titanium dioxide(001) surface (No. 62), t_film = 9.0 Å by DFT (PBEsol) => mean distance to the closest neighbouring atom 1.840 angstrom, film thickness (nucleus to nucleus) 7.782 angstrom, shortest interatomic distance d_min 1.785 angstrom
calcium metavanadate(110) surface (No. 12), t_film = 6.8 Å by DFT (PBE) (remark: doubtful: it includes the strain energy of another functional's geometry) => surface energy 0.39 J/m2
wurtzite cadmium sulfide(11-20) surface, t_film = 8.4 Å by HSE06 hybrid DFT => conduction band minimum below the vacuum level 3.95 eV; vs experiment: CdS (P63mc): electron affinity 4.5 eV (n-type)
4H-Cu (P63/mmc), (0001) surface, 14.7 Å film by MS2 => work function φ 4.87 eV; vs experiment: Cu (Fm-3m): work function 4.7 eV (photoelectric)
H2CdO2, P substituting for O in a sheet, 12.5% P by DFT-LDA (remark: doubtful) => total spin magnetic moment of the cell 0.373 μB, max. atomic spin moment ms 0.109 μB
Ir3Pt (Pmmn), (001) surface, 10.9 Å film by DFT (PBE) (remark: doubtful: it includes the strain energy of another functional's geometry) => surface energy 2.79 J/m2
GeSiN2O (P21), (001) surface, 9.6 Å film by revPBE => valence band maximum below the vacuum level 6.16 eV
tetragonal SiS2 (I-42d), (110) surface, 9.7 Å film by HSEsol => calculated energy band gap 3.44 eV
CdSnPAs (No. 160), neutral Sn-site vacancy, pure-element reservoirs, 28-atom supercell by DFT (PBEsol) => formation enthalpy 1.33 eV
BeCdZn2S4 (No. 156), neutral Cd-site vacancy, pure-element reservoirs, 32-atom supercell by vdW-DF-C09 (remark: doubtful: it includes the strain energy of another functional's geometry) => formation enthalpy 2.73 eV
aluminum phosphide (No. 44), S incorporated on the P sublattice, biaxial ε∥ = -1% on (110), doping level 1/16 by DFT (PBEsol) => energy of substitution 0.08 eV
SnGeSiN4 (No. 6), neutral antisite Ge on the Si sublattice (site 1 of 2), 28-atom supercell by HSE06@PBE => calculated highest occupied to lowest unoccupied eigenvalue gap 2.919 eV
Ge3SiO8 (Pmmm), Bi substituting for Ge (site 1 of 3), 1 in 9 by r2SCAN meta-GGA => unit-cell parameter a 2.887 angstrom, cell parameter along the b axis 6.277 angstrom, cell parameter along the c axis 6.257 angstrom, mean distance between the dopant and its 6 nearest neighbours 2.093 angstrom, volumetric strain based on volume per atom 5.537 %
ordered Ge0.5Si2.5N4 (No. 82), Ga incorporated on the Si sublattice (site 1 of 2), 1 in every 10 substituted by PBE+D3(BJ) (remark: doubtful: it includes the strain energy of another functional's geometry) => energy of substitution 3.07 eV
SnPt2S6 (No. 12), 2D sheet, 1 monolayer by r2SCAN+rVV10 => conduction band minimum below the vacuum level 4.72 eV
ordered NbAs0.5P0.5(100) surface (No. 44), t_film = 10.0 Å by DFT-LDA => surface energy 2.83 J/m2
Y2TaNbO8 (C2), Lu substituting for Y (site 1 of 2), 1 in 4 by DFT (PBE) => unit-cell parameter a 7.047 angstrom, cell parameter along the b axis 11.03 angstrom, cell parameter along the c axis 5.094 angstrom, mean distance between the dopant and its 8 nearest neighbours 2.335 angstrom, volumetric strain based on volume per atom -1.181 %
PbSrNb2O6 (No. 65), N incorporated on the O sublattice (2-fold site), 1 in every 18 substituted by MACE-MPA-0 (machine-learned potential) => energy of substitution 2.45 eV
TaTiSi2, film, in (010) orientation,, ~10 Å thick, indexed on the ordered crystal's axes, outermost Ta replaced by V by r2SCAN meta-GGA => work function φ 4.21 eV
MoGeSi(110) surface (No. 107), t_film = 4.6 Å by DFT (PBEsol) => surface energy 2.10 J/m2
Ti9WGe6 (No. 38), Si incorporated on the Ge sublattice (site 2 of 4), 1 in every 12 substituted by SevenNet-0 (machine-learned potential) => energy of substitution -0.34 eV
Al4SiO8(001) surface (No. 12), t_film = 7.4 Å by DFT-LDA => conduction band minimum below the vacuum level 4.66 eV
GeSiO4 (P-421m), (100) surface, 8.5 Å film by DFT-LDA => surface energy 1.50 J/m2
Ca2PbF6(10-10) surface (No. 164), t_film = 3.5 Å by PBE0@PBE => conduction band minimum below the vacuum level 2.87 eV